Calculated properties

HSE run on cubic Sr₂AgBi in Fm3̄m, #225, (110) surface, 11.2 Å film finished: calculated band gap = 0.2 eV
HSE run on FeIr4Zn, (110) film, about 8 Å thick, with Mn for the outermost Fe finished: calculated band gap = 0.0 eV
HSEsol run on Rb2NaMnO4 in P21/m, (010) surface, 14.9 Å film finished: calculated band gap = 3.1 eV
BEEF-vdW run on rhombohedral K₄ZnSb₂ in R3̄m, #166 finished: calculated band gap = 0.9 eV
HISS run on Sc6Ir5Pt in Cmmm, (010) surface, 6.6 Å film finished: calculated band gap = 0.0 eV
GLLB-SC run on WMoSSe3 in Pm finished: calculated band gap = 1.5 eV
HSE run on Ru2Ge3 in P-4c2 finished: calculated band gap = 0.9 eV [experimental value: band gap 0.34 eV (high-temperature, thermal gap)]
r²SCAN+SOC run on CoPt, film with its surfaces parallel to the (001) planes, about 7 Å thick finished: calculated band gap = 0.0 eV
HSE run on monoclinic Be₂Ge₂P₃Sb in C2, #5 finished: calculated band gap = 1.1 eV
HSE run on tetragonal Pt₈Ge in I4/mmm, #139, (100) surface, 8.3 Å film finished: calculated band gap = 0.0 eV
HSE run on orthorhombic MnAl₂ in Fddd, #70, (010) surface, 3.9 Å film finished: calculated band gap = 0.0 eV
r²SCAN run on LiSrZnF6 in P312, (11-20) surface, 10.3 Å film finished: calculated band gap = 0.0 eV